First-principles data

Calculations on Mg2La3ScZr2O2 (Fmmm) with DFT (r2SCAN) (remark: doubtful: the cell and its end members may not have kept one structure) yield an energy relative to the composition-weighted average of MgSc2ZrO and MgLa2ZrO in their P4/mmm forms of 42.53 meV per atom.

Calculations on Mg2LaSc3Zr2O2 (Fmmm) with MACE-MPA-0 (machine-learned potential) (remark: doubtful: the cell and its end members may not have kept one structure) yield an energy relative to the composition-weighted average of MgSc2ZrO and MgLa2ZrO in their P4/mmm forms of 26.36 meV per atom.

Calculations on MgLaScZrO (Pmmm) with DFT-PBEsol (remark: doubtful: the cell and its end members may not have kept one structure) yield an energy relative to the composition-weighted average of MgSc2ZrO and MgLa2ZrO in their P4/mmm forms of 69.02 meV per atom.